Computed values

| Formula | Space group | Functional | Remark | Mean Hf-site bond distance (CN = 6) [Å] |
|---|---|---|---|---|
| monoclinic hafnium tin platinum sulfide HfSnPt2S8 | #12 | PBE | - | 2.562 |
| monoclinic cadmium hafnium oxide CdHfO3 | #8 | PBEsol | - | 2.113 |
| HfMoN2 | P-3m1 | r²SCAN | doubtful | 2.240 |
| monoclinic GeHfO4 | #14 | PBE | - | 2.083 |
| monoclinic hafnium platinum sulfide HfPtS4 | #10 | PBE+D3(BJ) | - | 2.533 |
| tetragonal ordered SrTi0.5Hf0.5O3 | #123 | PBE | doubtful | 2.064 |
| monoclinic HfPt3SSe7 | #6 | PBE+D3(BJ) | - | 2.667 |
| monoclinic barium lead hafnium oxide BaPbHf2O6 | #6 | PBEsol | - | 2.076 |
| monoclinic HfPtS2Se2 | #10 | PBE+D3(BJ) | - | 2.584 |
| monoclinic HfSiO4 | #14 | PBE | - | 2.085 |
| monoclinic zirconium hafnium nitride Zr4Hf3N7 | #12 | PBEsol | - | 2.244 |
| monoclinic hafnium tin oxide Hf3SnO8 | #12 | r²SCAN | - | 2.080 |
| monoclinic hafnium niobium nitride Hf5Nb2N7 | #12 | PBE | - | 2.253 |
| orthorhombic ordered PbHf0.5Ti0.5O3 | #38 | PBEsol | doubtful | 2.069 |
| monoclinic Hf2CN | #12 | r²SCAN | - | 2.287 |
| monoclinic ordered HfS1.25Se0.75 | #8 | PBEsol | - | 2.577 |